According to r2SCAN with semicore states, a Zn atom (bonded to 4 O at 1.90 to 1.97 Å) in InGaZnO4 quenched into the amorphous state at 3 K ps⁻¹ (sample 2, generated by quenching, no defect introduced) (remark: such values missed their lab check; a learned potential made the glass) has a nuclear quadrupole coupling constant C_Q of ⁶⁷Zn of -13.6 MHz.